crystal; symmetry; functional; computed VBM–CBM gap [eV]
BiTi2TaP6O24; R3; r2SCANh; 3.01
HfMgSi2Te6; R3; HSE; 1.76
Ba3TeS2; P-3m1; HSE; 2.29
Ba2CaMoO6; I4/m; HSE; 3.53
Si2(CN2)N2; Aea2; HSE; 5.79
Al13AsP10Se3; P3; DD-r2SCANH with spin-orbit coupling; 2.76
ScCoO3 perovskite; -; HSE; 3.37
Be2InTaN4; I-42m; r2SCAN+rVV10; 2.99
TiNiPd2; P63/mmc; r²SCAN; 0.00
Mo4W9Sc6Li2Na; P4/mmm; r²SCAN; 0.00
K3SbSe3; P213; HSE; 3.10
BeGa2GeAs4; I-42m; HSE; 1.36
CoTc3; R-3m; r²SCAN; 0.00
MgBi2Ba3O9; P63/mmc; HSE; 2.90
CaSb3S3Br5; Pm; HSE; 2.56
ScTiSb; P-62m; r2SCAN+rVV10; 0.00
stannite Cu2CdSiTe4; I-42m; HSE06 with spin-orbit coupling; 1.07
AgAc2LiO4; P4/mmm; r2SCANh; 1.97
Na2Ti2SbO15P3; P-1; r²SCAN; 3.44
Co2MoTiSi2; Pmn21; r2SCAN+rVV10; 0.00
Ac5Si3; P63/mcm; r²SCAN; 0.00
Ti8La7SrSb8O48; P1; HSE; 1.94
Mg8Zn3GaSe12; Cm; HSEsol; 1.08
Ga3Zr8Ge11AsTe; Amm2; r²SCAN; 0.00
Nb4LaKO12; Pmn21; HSE; 4.17
anticotunnite sodium monosulfide; -; HSE; 3.23
Ga4Tl2O9; P3c1; HSE; 2.38
MgCsP; P4/nmm; HSE; 1.96
ThAl4C4; P-3m1; HSE; 0.35
Hg23Mg8EuTe32; P-42m; HSE; 0.83
Y4AuTa11O36; P-1; r2SCANh; 2.37
Y2ThGeSi4; Amm2; HSE; 0.00